First-principles data

oxidative addition (OA) of gaseous HBr to gaseous Ir(acac)(CO) giving gaseous IrH(acac)Br(CO), acac: acetylacetonate
functional: PW6B95-D3(BJ)//ωB97X-D3(BJ)
remark: the same calculation in ωB97M-V missed its lab check on transition metals' reaction enthalpies
reaction enthalpy at 298 K: -214.8 kJ/mol

gas-phase ligand exchange Pt(CH3)3Cp + GeH4 → PtH(CH3)2Cp + GeH3CH3
functional: PW6B95-D3(BJ)//ωB97X-D3(BJ)
remark: not checked against measurements
reaction enthalpy at 298 K: -40.0 kJ/mol

gas-phase formation of Mo(SiCl3)Cl4 and SiCl4 from MoCl5 and Si2Cl6 by silylation
functional: CCSD(T)//ωB97X-D3(BJ)
remark: not checked against measurements; an atom bridges the metal and another atom in the product
reaction enthalpy at 298 K: -46.9 kJ/mol

oxidative addition NiCl2(g) + CH3OH(g) → NiH(CH3O)Cl2(g)
functional: ωB97M-V//ωB97X-D3(BJ)
remark: this method missed its lab check on transition metals' reaction enthalpies; a species has a lower, rearranged form; a species is a high-lying triplet, not what would really form
reaction enthalpy at 298 K: 224.6 kJ/mol
Gibbs energy of reaction at 100 °C and 1 bar: 270.6 kJ/mol
Gibbs energy of reaction at 200 °C and 1 bar: 283.3 kJ/mol
Gibbs energy of reaction at 300 °C and 1 bar: 295.7 kJ/mol
Gibbs energy of reaction at 400 °C and 1 bar: 307.9 kJ/mol

gas-phase reaction of In(CH3)3 with CH3CH(CH3)OH to form In(CH3CH(CH3)O)(CH3)2 by proton transfer and CH4 elimination
functional: CCSD(T)//ωB97X-D3(BJ)
reaction enthalpy at 298 K: -76.9 kJ/mol

the gas-phase ligand exchange PtCl2(CO)2 + GeH4 → PtHCl(CO)2 + GeH3Cl
functional: PW6B95-D3(BJ)//ωB97X-D3(BJ)
remark: not checked against measurements
reaction enthalpy at 298 K: -41.6 kJ/mol

the gas-phase ligand exchange Sc(CH3)2Cl + Al(CH3)3 → Sc(CH3)3 + Al(CH3)2Cl
functional: PBE0-D3(BJ)//ωB97X-D3(BJ)
remark: not checked against measurements
reaction enthalpy at 298 K: 66.5 kJ/mol

gas-phase ligand exchange NiCp(NO) + AlH3 → NiH(NO) + AlH2Cp
functional: r2SCAN-D4//ωB97X-D3(BJ)
remark: not checked against measurements; spin-contaminated
reaction enthalpy at 298 K: 154.6 kJ/mol

gas-phase ligand-exchange reaction RhF6 + SiH2I2 → RhF5I + SiH2FI
functional: PW6B95-D3(BJ)//ωB97X-D3(BJ)
remark: not checked against measurements; spin-contaminated; a ground state's spin is unsure
reaction enthalpy at 298 K: -220.5 kJ/mol

gas-phase reaction SiH2I2 + (CH3)3CNH2 → SiHI2NHC(CH3)3 + H2
functional: r2SCAN-D4//ωB97X-D3(BJ)
reaction enthalpy at 298 K: -62.3 kJ/mol

gas-phase Ir(hfac)(CO)2 + CH4 oxidative addition yielding IrH(hfac)(CH3)(CO)2, hfac: hexafluoroacetylacetonate
functional: ωB97M-V//ωB97X-D3(BJ)
remark: this method missed its lab check on transition metals' reaction enthalpies
reaction enthalpy at 298 K: 39.7 kJ/mol
Gibbs energy of reaction at 100 °C and 1 bar: 90.3 kJ/mol
Gibbs energy of reaction at 200 °C and 1 bar: 104.1 kJ/mol
Gibbs energy of reaction at 300 °C and 1 bar: 117.7 kJ/mol
Gibbs energy of reaction at 400 °C and 1 bar: 131.1 kJ/mol

the gas-phase ligand exchange GeH2(CH2CH3)2 + Zn(C2H5)2 → GeH(CH2CH3)3 + ZnH(C2H5)
functional: CCSD(T)//ωB97X-D3(BJ)
remark: not checked against measurements
reaction enthalpy at 298 K: -9.4 kJ/mol

gas-phase protolysis Ni(CH2CHCH2)Cp + PH3 → Ni(PH2)Cp + CH3CHCH2
functional: PBE0-D3(BJ)//ωB97X-D3(BJ)
remark: the same calculation in ωB97M-V missed its lab check on transition metals' reaction enthalpies
reaction enthalpy at 298 K: 27.3 kJ/mol

gas-phase reaction Ru(cyclo[CHCHCHCHN])(EtCp) + SiF(OSiH3)3 → Ru(cyclo[CHCHCHCHN])F + Si(OSiH3)3(cyclo[C(CH2CH3)CHCHCHCH]), second reactant: a molecular model of a fluoride; surface modeled: silica
functional: r2SCAN-D4//ωB97X-D3(BJ)
remark: not checked against measurements
reaction enthalpy at 298 K: 383.5 kJ/mol

gas-phase ligand-exchange reaction SnHCl + SiH4 → SnH2 + SiH3Cl
functional: r2SCAN-D4//ωB97X-D3(BJ)
remark: not checked against measurements
reaction enthalpy at 298 K: 53.2 kJ/mol

gas-phase methyl/chloride exchange between (CH3C5H4)Pt(CH3)3 and TiCl4, forming (CH3C5H4)Pt(CH3)2Cl and Ti(CH3)Cl3
functional: ωB97M-V//ωB97X-D3(BJ)
remark: not checked against measurements
reaction enthalpy at 298 K: 73.2 kJ/mol
Gibbs energy of reaction at 100 °C and 1 bar: 67.2 kJ/mol
Gibbs energy of reaction at 200 °C and 1 bar: 65.0 kJ/mol
Gibbs energy of reaction at 300 °C and 1 bar: 62.6 kJ/mol
Gibbs energy of reaction at 400 °C and 1 bar: 60.1 kJ/mol

O-atom transfer RhH(CO)3(g) + N2O(g) → RhH(O)(CO)3(g) + N2(g)
functional: ωB97M-V//ωB97X-D3(BJ)
remark: this method missed its lab check on transition metals' reaction enthalpies; a species has a lower, rearranged form
reaction enthalpy at 298 K: -1.2 kJ/mol
Gibbs energy of reaction at 100 °C and 1 bar: -2.0 kJ/mol
Gibbs energy of reaction at 200 °C and 1 bar: -2.2 kJ/mol
Gibbs energy of reaction at 300 °C and 1 bar: -2.5 kJ/mol
Gibbs energy of reaction at 400 °C and 1 bar: -2.7 kJ/mol

gas-phase protolysis MoCp2Cl2 + HI → MoCpCl2I + CpH
functional: r2SCAN-D4//ωB97X-D3(BJ)
remark: the same calculation in ωB97M-V missed its lab check on transition metals' reaction enthalpies
reaction enthalpy at 298 K: 13.4 kJ/mol

gas-phase reaction of PtF6 with CH3C(O)OH to form Pt(CH3C(O)O)F5 by proton transfer and HF elimination
functional: ωB97M-V//ωB97X-D3(BJ)
remark: this method missed its lab check on transition metals' reaction enthalpies; strong spin-orbit coupling is left out
reaction enthalpy at 298 K: -119.4 kJ/mol
Gibbs energy of reaction at 100 °C and 1 bar: -117.1 kJ/mol
Gibbs energy of reaction at 200 °C and 1 bar: -116.5 kJ/mol
Gibbs energy of reaction at 300 °C and 1 bar: -116.2 kJ/mol
Gibbs energy of reaction at 400 °C and 1 bar: -115.9 kJ/mol

gas-phase reaction Ti(NH2)3I + NH3 → Ti(NH2)4 + HI
functional: CCSD(T)//ωB97X-D3(BJ)
remark: the same calculation in ωB97M-V missed its lab check on transition metals' reaction enthalpies
reaction enthalpy at 298 K: 95.6 kJ/mol

gas-phase abstraction reaction Ru(C4H6)(PhEt) + O → Ru(cyclo[C(CH2CH2)CHCHCHCHCH])(CH2CHCHCH2) + OH, PhEt: ethylbenzene
functional: r2SCAN-D4//ωB97X-D3(BJ)
remark: the same calculation in ωB97M-V missed its lab check on transition metals' reaction enthalpies
reaction enthalpy at 298 K: -32.9 kJ/mol

gas-phase reaction WF6 + Si(OOH)(OSiH3)3 → W(OOSi(OSiH3)3)F5 + HF, second reactant: a molecular model of a hydroperoxide; surface modeled: silica
functional: PW6B95-D3(BJ)//ωB97X-D3(BJ)
remark: not checked against measurements; the new group bends back onto the metal, which a surface may not allow
reaction enthalpy at 298 K: -3.1 kJ/mol

gas-phase reaction Al(C2H5)2Cl + HCl → Al(C2H5)Cl2 + C2H6
functional: PBE0-D3(BJ)//ωB97X-D3(BJ)
reaction enthalpy at 298 K: -164.7 kJ/mol

gas-phase reaction MoH2Cp2 + Si(OCH3)(OSiH3)3 → MoH(CH3O)Cp2 + SiH(OSiH3)3, second reactant: a molecular model of a methoxy group; surface modeled: silica
functional: ωB97M-V//ωB97X-D3(BJ)
remark: not checked against measurements
reaction enthalpy at 298 K: 141.5 kJ/mol
Gibbs energy of reaction at 100 °C and 1 bar: 148.7 kJ/mol
Gibbs energy of reaction at 200 °C and 1 bar: 149.9 kJ/mol
Gibbs energy of reaction at 300 °C and 1 bar: 151.1 kJ/mol
Gibbs energy of reaction at 400 °C and 1 bar: 152.1 kJ/mol